Simulation summary

| crystal | symmetry | system | theory | remark | result |
|---|---|---|---|---|---|
| amorphous indium-zinc oxide (5:1 In:Zn) | - | In atom (bonded to 5 O; 3.76 Å from the defect) at an O vacancy holding one H (charge -1; as H on metal; the missing O was bonded to 4 In; nearest metals In at 1.9 Å, In at 2.0 Å, In at 2.3 Å, In at 2.9 Å and Zn at 3.7 Å) | r²SCAN | not checked against measurements; a learned potential made the glass; it may ionize in a larger cell; metals trap two of the electrons, and in HSE06 such forms are almost never as stable as charge +1; without the cell's charged background, about 0.2 eV higher per unit of positive charge; with the core hole its sign may differ | initial-state In 1s binding-energy shift (relative to its element's mean in the defect-free film) -0.05 eV; initial-state In 1s binding-energy shift (relative to the same atom without the defect) -0.42 eV |
| tetragonal (P42/nmc) ZrO2 with uncompensated O vacancies on 3.12% of the O sites | - | clamped to the polar phase's (111) plane at -2% biaxial strain, in its own lowest orientation, Zr32O62 cell | HSE06 on r²SCAN+rVV10 geometries | the same calculation in r2SCAN+rVV10 missed its lab check | energy relative to the polar Pca21 film 2.5 meV per formula unit |
| Cl_O defect in a-Ga-Zn-O (Ga/Zn = 1/1) | - | - | HISS | a learned potential made the glass; not checked against measurements | standard deviation over sites of the reaction energy of filling the O vacancy (from ½Cl2, charge 0 when empty and +1 when filled, Fermi level at the conduction band minimum) 0.46 eV; standard deviation over sites of the reaction energy of filling the O vacancy (from ½Cl2, charge +2 when empty and +1 when filled, Fermi level at the conduction band minimum) 0.64 eV |
| amorphous ZrF4 (a-ZrF4) | - | reaction Zr* + 4 F* + TMEDA(g) → Zr vacancy + ZrF4(TMEDA)(g) (TMEDA = tetramethylethylenediamine) at a top Zr atom (originally bonded to 6 F), 1.39 nm² cell | HSE06-D3(BJ)//r²SCAN+rVV10 | not checked against measurements; one site of one small amorphous model | overall reaction energy per atom removed 0.90 eV |
| monoclinic HfO2 | - | scandium–vacancy defect pair (Sc_Hf–V_O), on the O site with 4 Hf neighbours at a mean 2.20 Å, net spin 0 μB at charge -1 and 1 μB at charge -2 | DD-r²SCAN | the pair isn't bound at some charges | transition level above valence band (-1/-2) 6.07 eV; transition level below conduction band (-1/-2) 0.51 eV |
| GaAs(110) fully covered by OH on the top Ga sites and H on the top As sites, one per site | - | reaction O-H* + AlMe3 → O-AlMe2* + CH4 (first ligand exchange), 1.35 nm² cell | r²SCAN+rVV10 | - | length of the new Al-O bond in the product 1.76 Å |
| reaction Si2Cl6* → SiCl2SiCl3* + Cl* on Si-terminated IrSi(011) (axes b < a < c) precovered with 7.6 Si per nm² | - | 1.57 nm² cell | harmonic transition-state theory on RPBE//rev-vdW-DF2 | may be too fast, as any rise to the separated fragments isn't counted; the reactant is unbound in this method, so this means little | log10 of the forward rate constant in s⁻¹ (200 °C) 5.6; log10 of the forward rate constant in s⁻¹ (300 °C) 6.8; log10 of the forward rate constant in s⁻¹ (400 °C) 7.6 |
| amorphous indium-gallium oxide (3:1 In:Ga) | - | In atom (bonded to 6 O at 2.09 to 2.36 Å), defect-free, quenched sample 6 | HSE06 on r²SCAN geometries | such values missed their lab check, which had only other elements; a learned potential made the glass | quadrupole coupling C_Q of ¹¹⁵In 179 MHz |
| baddeleyite (O2Zr) | - | aluminum–scandium defect pair (Al_Zr–Sc_Zr), charge -1, spin 1/2, about C1 symmetry, nucleus: Zr with 7 O at 2.06 to 2.31 Å, 4.01 Å from the atom with the most spin | r²SCAN on HSE06 geometries | this charge is never the stable one; the isotropic part is numerically unsure by about 3 MHz; the isotropic part lacks core polarization; in a test radical the isotropic part was over 25% off the all-electron value | isotropic ⁹¹Zr hyperfine coupling a -0.55 MHz |
| amorphous In-Ga-Zn oxide (In:Ga:Zn = 1:2:1) | - | Ga atom (bonded to 4 O; 2.97 Å from the defect) at an O vacancy (charge 0; the missing O was bonded to 2 Ga and 1 Zn; nearest metals Ga at 1.6 Å, Ga at 1.9 Å, Zn at 2.6 Å, Ga at 3.0 Å and Ga at 3.1 Å) | LAK on r²SCAN geometries | such values missed their lab check; a learned potential made the glass; the sign means little, as η is near 1 | quadrupole coupling C_Q of ⁷¹Ga 9.2 MHz |
| bare β-Si3N4 (0001) surface | - | C atom (in C10H29N5Ta; bonded to 3 H and N; C-N 1.46 Å; one of 7 alike) of reacted Ta(NMe2)5 (split into C8H23N4Ta (on N and Si), H (on N) and C2H6N (on Si)), coverage 0.67 per nm² | HSE06 ΔSCF on r²SCAN+rVV10 geometries | its lab check passed, but had no case like this; the surface is metastable, as it has a lower form; other products may be lower | core-level C 1s binding energy (from the vacuum level of the adsorbate-free surface, calibrated to one measured line) 291.55 eV |
| the gas-phase ligand exchange SiHCl3 + In(CH3)3 → SiCl3CH3 + InH(CH3)2 | - | - | transition-state theory with Eckart tunneling on r²SCAN-D4//ωB97X-D3(BJ) | not checked against measurements | log10 of the rate constant in cm³ molecule⁻¹ s⁻¹ (100 °C, high-pressure limit) -27.6; log10 of the rate constant in cm³ molecule⁻¹ s⁻¹ (200 °C, high-pressure limit) -25.1; log10 of the rate constant in cm³ molecule⁻¹ s⁻¹ (300 °C, high-pressure limit) -23.4; log10 of the rate constant in cm³ molecule⁻¹ s⁻¹ (400 °C, high-pressure limit) -22.2 |
| added Co atom in a-Zr2Al2O7 | - | mean over cells' lowest sites | DD-PBE0 on r²SCAN geometries | not checked against measurements; a learned potential made the glass; charge or spin leaves the guest in some cells | transition level above valence band (+1/0) 4.96 eV |
| reaction SiH3N(CH3)2* → N(CH3)2* + SiH3* on Si-terminated PtSi(011) (axes b < a < c) precovered with 3.8 PF3 per nm² | - | 1.58 nm² cell | harmonic transition-state theory on rev-vdW-DF2 | this method missed its lab check on clean surfaces' barriers; the layer rearranges into a lower form than its reference; the barrier may be far too high, as the path may not begin at the reactant's lowest pose; counts from the reactant's rearranged layer; the top may be too high, as its layer is in a higher form than the reactant's; may be too fast, as any rise to the separated fragments isn't counted | log10 of the forward rate constant in s⁻¹ (200 °C) 0.8; log10 of the forward rate constant in s⁻¹ (300 °C) 2.9; log10 of the forward rate constant in s⁻¹ (400 °C) 4.3 |
| amorphous indium-zinc oxide (1:5 In:Zn) | - | Zn atom (bonded to 4 O; 3.64 Å from the defect) at an O vacancy (charge 0; the missing O was bonded to 1 In and 3 Zn; nearest metals Zn at 1.5 Å, Zn at 2.0 Å, Zn at 2.4 Å, In at 2.5 Å and Zn at 3.1 Å) | HSE06 on r²SCAN geometries | such values missed their lab check; a learned potential made the glass | quadrupole coupling C_Q of ⁶⁷Zn 20.3 MHz |
| amorphous gallium-zinc oxide (1:5 Ga:Zn) | - | O atom (neighbours Ga at 1.87 Å (which has 4 O), Zn at 2.00 Å (4 O), Zn at 2.06 Å (3 O), Zn at 2.08 Å (4 O)), defect-free, quenched sample 1, 1 eV broadening, energy scale calibrated to ZnO's measured peak | r²SCAN with a full core hole | not checked against measurements; a learned potential made the glass | peak cross-section of the O K-edge absorption (the only peak) 1.18 Mb |
| Cu in place of Si at the coincidence heterointerface of tetragonal MoSi2(110) and Si-terminated zinc-blende (3C) SiC(111) | - | substituting on the most open Si site, one solute atom per 0.71 nm², matched at 4:9 surface cells, rotated by 0.1°, SiC strained by -2% and -2.3% | r²SCAN | not checked against measurements; an idealized interface, with no sites tried inside the SiC | segregation energy from a substitutional site in bulk MoSi2 (negative if bound) 0.20 eV |
| nitrogen-vacancy–hydrogen complex near the interface of SiO2-capped polar GaN | - | 1.3 Å into the GaN from interface 1, the Ga face, (0001), of GaN against SiO2 | HSE | one site in one model; the passivant doesn't stay bonded at the defect | net spin moment (charge state -1) 1 μB; length of the H atom's shortest bond, to N (charge state -1) 1.022 Å; intrinsic atomic orbital (IAO) charge of the H atom (charge state -1) 0.31 e; largest Hirshfeld spin of one atom, on Ga (charge state -1) 0.33 μB |
| a-InGaZnO (In:Ga:Zn = 5:1:6) | - | Zn atom (neighbours O at 1.94, 1.98 and 2.03 Å; H at 1.74 Å; nearest metal Zn at 3.01 Å; 1.74 Å from the defect) at an O vacancy holding one H (charge +1; as H on metal; the missing O was bonded to 4 Zn; nearest metals Zn at 1.9 Å, Zn at 1.9 Å, Zn at 1.9 Å, Zn at 2.2 Å and Ga at 3.4 Å) | HSE06 on r²SCAN geometries | such values missed their lab check; a learned potential made the glass | quadrupole coupling C_Q of ⁶⁷Zn -13.0 MHz; field-gradient asymmetry η 0.43 |
| a-InGaZnO (In:Ga:Zn = 1:3:6) | - | nearest metal to an H on metal at an O vacancy holding two H (charge 0) | HSE06 on r²SCAN geometries | such values missed their lab check; a learned potential made the glass | size of the quadrupole coupling C_Q of ⁶⁷Zn (mean over 7 sites where that is Zn) 30.9 MHz; size of the quadrupole coupling C_Q of ⁶⁷Zn (lowest of 7 sites where that is Zn) 14.2 MHz; size of the quadrupole coupling C_Q of ⁶⁷Zn (highest of 7 sites where that is Zn) 45.2 MHz; scatter (1σ) of the size of the quadrupole coupling C_Q of ⁶⁷Zn (over 7 sites where that is Zn) 10.8 MHz |
| near-interface V_O, amorphous HfO2 on 1L MoS2 | - | 6.1 Å into the amorphous HfO2 from interface 2, at a site bonded to 3 Hf, Fermi level at the VBM of monolayer MoS2, against O2 molecules | r²SCAN+rVV10 | one site in one model; not converged with the cell's size; a lower structure may be missing; not checked against measurements | formation energy (charge +2) 0.58 eV |
| initially bare 4H-SiC(11-20), after adsorbing 14.9 Cl per nm² | - | removal of one surface atom as SiCl4(g), 1.07 nm² cell | r²SCAN+rVV10 | not checked against measurements; a rebuilt layer, which a real surface needn't reach; an upper bound | removal energy (at the easiest site found, with any ligands taken from the surface) 0.41 eV |
| decomposition of chemisorbed or physisorbed SiHI to surface-bound SiI and H on Si/Ti-terminated Ti5Si3(0001) | - | - | r²SCAN+rVV10//rev-vdW-DF2 | not checked against measurements; run without spin, with rev-vdW-DF2's change with spin added; the program warned about an electronic state | reaction energy (each species adsorbed separately) -0.60 eV |
| hexagonal La2O3 | P-3m1 | Al on La's site next to a vacancy of O, charge -2, spin 1, on the O site with 4 La at a mean 2.39 Å, about C1 symmetry, nucleus: La with 6 O at 2.35 to 2.84 Å, 3.83 Å from the atom with the most spin | HSE | hardly checked against measurements for such a metal; the ground state is unsure; probably depends on the cell's size; the orbital term is left out, and may be large; the isotropic part lacks core polarization | principal ¹³⁹La hyperfine value (smallest in size) 53.4 MHz; principal ¹³⁹La hyperfine value (middle in size) 57.4 MHz; principal ¹³⁹La hyperfine value (largest in size) 63.6 MHz |